{"formula": "perfect crystal of bcc Mo", "case": "pulled normal to (110) at 0 K with the lateral lattice held and no shear, in its smallest cell, which allows no slip, tension positive", "xc": "r²SCAN", "normal traction at 18% strain [GPa]": 41.8, "normal traction at 21% strain [GPa]": 44.1, "normal traction at 24% strain [GPa]": 45.5, "normal traction at 27% strain [GPa]": 46.1, "normal traction at 28.5% strain [GPa]": 46.2, "normal traction at 29.25% strain [GPa]": 46.1}
{"formula": "layered hexagonal (held flat) GaN with Sr on 8.33% of the cation sites and Ge on 8.33% of the cation sites", "case": "stress-free, one quasi-random Ga40Sr4Ge4N48 cell", "xc": "r2SCAN+rVV10", "ECN(Ga)": 3.7, "mean bond distance of Ga to its bonded neighbours [Å]": 1.965, "ECN(Sr)": 4.7, "mean bond distance of Sr to its bonded neighbours [Å]": 2.354, "ECN(Ge)": 4.6, "mean bond distance of Ge to its bonded neighbours [Å]": 1.962}
{"formula": "α-cristobalite SiO2(101) surface with 4.9 single silanol groups per nm²", "case": "band of the Si-O stretch of OH bonded to Si (mixed with the bend of OH bonded to Si; motion of the slab's own bonds; 8 modes per cell) at the reacting site before the step O-H* + HfBr4 → O-HfBr3* + HBr, 1.6 nm² cell", "xc": "rev-vdW-DF2", "mean bond length ⟨r⟩ of the stretching bonds [Å]": 1.644}
{"formula": "AlHCl2 adsorbate on Al/Cu-terminated θ-phase CuAl2(101)", "xc": "detailed balance with unit sticking on rev-vdW-DF2", "remark": "this method missed its lab check on binding energies", "log10 of the thermal desorption rate constant k_des in s⁻¹ at 200 °C": 2.4, "log10 of the thermal desorption rate constant k_des in s⁻¹ at 300 °C": 4.8, "log10 of the thermal desorption rate constant k_des in s⁻¹ at 400 °C": 6.5}
{"formula": "Si-terminated PtSi(011) (axes b < a < c) with 6.3 I per nm² preadsorbed plus adsorbed atomic H", "case": "1.58 nm² cell", "xc": "RPBE//rev-vdW-DF2", "remark": "the same calculation in rev-vdW-DF2 missed its lab check on clean surfaces; the surface itself rearranges", "formation energy referenced to gas-phase H2 [eV]": 0.23, "weakening of adsorption relative to the clean surface (positive if weaker) [eV]": 0.82}
{"formula": "ZrO2 (polar orthorhombic, No. 29) doped with La and Mo on 6.25% and 3.12% of the cation sites respectively", "case": "stress-free, one quasi-random Zr29La2MoO64 cell", "xc": "HSE06 on r2SCAN+rVV10 geometries", "remark": "not checked against measurements", "computed band gap (counting any defect levels) [eV]": 3.2}
{"formula": "monoclinic ordered Ga0.125Al0.875N", "sg": "Cm", "case": "aluminum-site gadolinium, an ordered alloy, on the 2a site with 4 N neighbours at a mean 1.90 Å", "xc": "DD-RSH-CAM", "zero-phonon line (ZPL) for electron capture at q = +1 [eV]": 5.17, "relaxation energy for electron capture in charge state +1 [eV]": 0.74, "⟨ħω⟩ (e⁻ capture, initial q = +1) [meV]": 70, "Huang–Rhys factor (lower bound) for electron capture in the +1 charge state": 10.7, "classical barrier for nonradiative electron capture in the +1 charge state [eV]": 6.59, "Eem (radiative e⁻ capture, initial charge +1) [eV]": 4.43}
{"formula": "SiO2 on Si0.75Ge0.25(001) strained to Si", "case": "O atom (bonded to 2 Si at 1.62 to 1.66 Å with an angle of 129°; 5.2 Å from the defect's centre; 0.8 Å into the amorphous SiO2 from the interface) at interstitial H (charge 0; spin moment 1 μB; 0.9 Å into the amorphous SiO2 from the interface) in a stack", "xc": "PBEsol ΔSCF on HSE06 geometries", "remark": "atoms' shifts narrowly missed their lab check; one small model of the interface; the alloy is an ordered stand-in", "contribution of initial-state effects to the oxygen 1s XPS shift compared with the same atom without the defect [eV]": -0.04, "final-state term of ΔEB(O 1s) relative to the same atom in the defect-free model [eV]": -0.06}
{"formula": "monoclinic HfO2", "case": "complex of oxygen-site fluorine and hafnium-site lutetium, on the O site with 3 Hf neighbours at a mean 2.08 Å, net spin 0 μB at charge 0 and 1 μB at charge -1", "xc": "r²SCAN", "remark": "depends on the cell's size; one charge would lose its carrier to a band; such energies were too low in their lab check", "vertical photoionization energy for electron emission from charge state -1 [eV]": 0.61}
{"formula": "Hf(NH)Cl4*-to-Hf(HCl)NCl3* step over the Hf/N-terminated HfN(100) facet", "xc": "optB88-vdW//rev-vdW-DF2", "remark": "this method puts whole depositions too far uphill", "reaction energy for separately adsorbed reactants and products [eV]": 2.33}
{"formula": "cubic Pt", "sg": "Fm-3m", "case": "in tension along [111], other stresses relaxed", "xc": "r²SCAN", "remark": "a lower, probably false magnetic state was set aside; past the first instability in r2SCAN", "d(Pt–Pt) (most elongated Pt–Pt bond, tensile strain ε = 5%) [Å]": 2.864, "d(Pt–Pt) (most elongated Pt–Pt bond, tensile strain ε = 7.5%) [Å]": 2.906, "d(Pt–Pt) (most elongated Pt–Pt bond, tensile strain ε = 10%) [Å]": 2.950, "d(Pt–Pt) (most elongated Pt–Pt bond, tensile strain ε = 12.5%) [Å]": 2.995, "d(Pt–Pt) (most elongated Pt–Pt bond, tensile strain ε = 15%) [Å]": 3.041, "d(Pt–Pt) (most elongated Pt–Pt bond, tensile strain ε = 17.5%) [Å]": 3.087}
{"formula": "AlN", "case": "complex of aluminum-site yttrium and the nitrogen self-interstitial, charge -3, atom: N with 5 Al at 2.00 to 2.02 Å, 1 Y at 2.13 Å and 3 N at 2.28 to 2.39 Å, part of the defect", "xc": "HSE06 ΔSCF on r2SCAN geometries", "remark": "such values missed their lab check", "ΔBE(N 1s) vs. defect-free bulk [eV]": -3.52}
{"formula": "tetragonal Ta4N5", "sg": "I4/m", "case": "tantalum-site gold, rich limits set by the pure elements or spontaneous vacancies, ignoring other compounds", "xc": "optB86b-vdW on r2SCAN geometries", "remark": "not checked against measurements", "Au impurity formation energy in the Ta-rich limit, referenced to bulk Au [eV]": 6.49, "Au impurity formation energy in the N-rich limit, referenced to bulk Au [eV]": 3.94}
{"formula": "wurtzite CdS, space group P6₃mc (No. 186), doped with Cl at 2.78% of the S sites (5.5×10^20 cm^-3)", "case": "periodic array of neutral dopants, at the undoped r2SCAN+rVV10 lattice, no spin-orbit coupling", "xc": "TASK on r2SCAN geometries", "remark": "not checked against measurements", "band velocity at the Fermi surface normalized to the undoped band's (corrected for the dopant array's band folding)": 0.99, "spectral weight retained by the unfolded band at EF [%]": 97, "relative Cl weight in the band's Fermi-surface states [%]": 1.3, "projected weight of the undoped band on the atom to be replaced, at the Fermi surface [%]": 1.3}
{"formula": "sapphire (Al2O3)", "case": "complex of aluminum-site calcium and an oxygen vacancy, charge 0, spin 1/2, about C1 symmetry, nucleus: Al with 5 O at 1.83 to 1.96 Å, with the most spin", "xc": "r2SCAN on HSE06 geometries", "remark": "the isotropic part lacks core polarization", "²⁷Al isotropic hyperfine coupling constant [MHz]": 248, "b(²⁷Al) = (A∥ − A_iso)/2 [MHz]": 19.0}
{"formula": "a-Ga-Zn-O (cation ratio Ga:Zn = 1:1)", "case": "O atom (neighbours Ga at 1.87 Å (which has 4 O), Ga at 1.88 Å (2 O), Zn at 1.93 Å (4 O); 2.73 Å from the defect) at an O vacancy holding one H (charge -1; as H on metal; the missing O was bonded to 2 Ga and 2 Zn; nearest metals Ga at 1.1 Å, Ga at 1.7 Å, Zn at 2.3 Å, Zn at 2.4 Å and Zn at 3.5 Å)", "xc": "LAK ΔSCF on r2SCAN geometries", "remark": "not checked against measurements; a learned potential made the glass; metals trap two of the electrons; without the cell's charged background, about 0.2 eV higher per unit of positive charge", "EB(O 1s) − ⟨EB(O 1s, defect-free film)⟩ [eV]": -0.12}
{"formula": "Ag", "sg": "Fm-3m", "case": "Li migration by the vacancy mechanism, on Ag's site, paired with a vacancy of Ag", "xc": "RPBE on r2SCAN geometries", "remark": "the same calculation in r2SCAN missed its lab check on differences between solutes", "activation energy for diffusion including vacancy formation, thermal equilibrium vacancies [eV]": 1.17, "Ea for diffusion at constant cv [eV]": 0.54}
{"formula": "Au/Ta(110) (single adatom, 1.5% biaxial tensile strain)", "xc": "r2SCAN+rVV10", "remark": "this method missed its lab check on metal adatoms", "adatom adsorption energy, E_ads = E(slab+atom) − E(slab) − E(atom) [eV]": -4.773}
{"formula": "the gas-phase protolysis TaH3Cp2 + CH3CH2OH → TaH2(CH3CH2O)Cp2 + H2", "xc": "ωB97M-V//ωB97X-D3(BJ)", "remark": "this method missed its lab check on activation energies", "enthalpy of activation at 298 K (singlet pathway, from separated reactants) [kJ mol⁻¹]": 123.5}
{"formula": "amorphous In-Zn oxide (In:Zn = 5:1)", "case": "O atom (bonded to 4 In; 3.06 Å from the defect) at an O vacancy (charge 0; the missing O was bonded to 4 In; nearest metals In at 1.9 Å, In at 2.3 Å, In at 2.5 Å, In at 2.7 Å and Zn at 3.1 Å)", "xc": "r²SCAN", "remark": "such values missed their lab check; a learned potential made the glass; it may ionize in a larger cell", "¹⁷O quadrupolar coupling constant C_Q [MHz]": 2.26, "ηQ": 0.44}
{"formula": "O interstitial defect near the Al2O3–GaN(0001) interface", "case": "3.8 Å into the amorphous Al2O3 from interface 1, the Ga face, (0001), of GaN against Al2O3, bonded to 2 Al + 1 O at charge 0, bonded to 3 Al at charge -2", "xc": "HISS", "remark": "one site in one model; the same calculation in HSE06 missed its lab check", "(0/-2) charge transition level above the VBM of GaN [eV]": 1.29}
{"formula": "orthorhombic Si2N2O", "sg": "Cmc2_1", "case": "complex of silicon-site aluminum and silicon-site phosphorus, charge +1, spin 1/2, about C1 symmetry, nucleus: N with 2 Si at 1.69 to 1.71 Å and 1 Al at 1.80 Å, 2.88 Å from the atom with the most spin", "xc": "r2SCAN on HSE06 geometries", "remark": "in a test radical the isotropic part was over 25% off the all-electron value", "a_iso(¹⁴N) [MHz]": 8.32, "dipolar hyperfine coupling T of ¹⁴N (A∥ = A_iso + 2T) [MHz]": 4.86}
{"formula": "cubic CoSi2", "sg": "Fm-3m", "case": "interstitial chromium (Cr_i) diffusion", "xc": "optB86b-vdW on r2SCAN geometries", "local magnetic moment on Cr in the most stable configuration [μ_B]": 1.23}
{"formula": "orthorhombic Hf0.5Zr0.5O2(100) on amorphous SiO2", "case": "O atom (bonded to 2 Hf at 2.00 to 2.26 Å and 2 Zr at 2.22 to 2.28 Å; 3.2 Å from the defect's centre; 2.4 Å into the orthorhombic Hf0.5Zr0.5O2 from the interface) at an O vacancy with added F (charge +1; 0.4 Å into the orthorhombic Hf0.5Zr0.5O2 from the interface) in a stack", "xc": "r2SCAN ΔSCF on HSE06 geometries", "remark": "atoms' shifts narrowly missed their lab check; one small model of the interface; the alloy is an ordered stand-in", "chemical shift of the O 1s line relative to its mean in defect-free orthorhombic Hf0.5Zr0.5O2 [eV]": 0.67}